[DFT (r2SCAN)] VCr2Rh9 in P4/mmm: average Bader charge of V = 1.30 e, average Bader charge of Cr = 1.02 e, average Bader charge of Rh = -0.37 e
[DFT (r2SCAN)] CrPa8S17 in C2/m: average Bader charge of Cr = 1.36 e, average Bader charge of Pa = 2.22 e, average Bader charge of S = -1.13 e
[r²SCAN+U+rVV10] V3OF11 in P-1: average Bader charge of V = 2.46 e, average Bader charge of O = -0.78 e, average Bader charge of F = -0.60 e
[r²SCAN+U] AgCu2F4 in C2/c: average Bader charge of Ag = 0.81 e, average Bader charge of Cu = 1.07 e, average Bader charge of F = -0.74 e
[r²SCAN+rVV10] LaPI in C2/m: average Bader charge of La = 1.78 e, average Bader charge of P = -1.10 e, average Bader charge of I = -0.68 e
[DFT (r2SCAN)] Sm2Zn17 in R-3m: average Bader charge of Sm = 1.45 e, average Bader charge of Zn = -0.17 e
[r²SCAN+rVV10] C15H10ClFO3S in P-1: average Bader charge of C = 0.08 e, average Bader charge of H = 0.09 e, average Bader charge of O = -1.30 e, average Bader charge of S = 2.70 e, average Bader charge of Cl = -0.25 e, average Bader charge of F = -0.69 e
[DFT (r2SCAN)] Ca12Be17O29 in F-43m: average Bader charge of Ca = 1.59 e, average Bader charge of Be = 1.75 e, average Bader charge of O = -1.68 e
[r²SCAN+rVV10] Ba2SnBiP in P21/m: average Bader charge of Ba = 1.31 e, average Bader charge of Sn = -0.08 e, average Bader charge of Bi = -0.99 e, average Bader charge of P = -1.56 e
[r²SCAN+rVV10] RbK2AcI6 in R3: average Bader charge of Rb = 0.84 e, average Bader charge of K = 0.84 e, average Bader charge of Ac = 2.07 e, average Bader charge of I = -0.76 e
[DFT (r2SCAN)] ScNi5Sb in P4/mmm: average Bader charge of Sc = 1.51 e, average Bader charge of Ni = -0.34 e, average Bader charge of Sb = 0.19 e
[DFT (r2SCAN)] Zr3Fe8Ga in P3m1: average Bader charge of Zr = 1.38 e, average Bader charge of Fe = -0.49 e, average Bader charge of Ga = -0.18 e
[r²SCAN+U+rVV10] Ni3(PO4)2·8H2O in C2/m: average Bader charge of Ni = 1.40 e, average Bader charge of H = 0.64 e, average Bader charge of P = 3.86 e, average Bader charge of O = -1.38 e
[r²SCAN+rVV10] NaScSnCl6 in P-31c: average Bader charge of Na = 0.88 e, average Bader charge of Sc = 2.02 e, average Bader charge of Sn = 1.41 e, average Bader charge of Cl = -0.72 e
[r²SCAN+rVV10] SrCaZnSb2 in Cmc21: average Bader charge of Sr = 1.43 e, average Bader charge of Ca = 1.37 e, average Bader charge of Zn = 0.17 e, average Bader charge of Sb = -1.49 e
[r²SCAN+U] Mn2TaO5 in Cmcm: average Bader charge of Mn = 1.70 e, average Bader charge of Ta = 3.01 e, average Bader charge of O = -1.28 e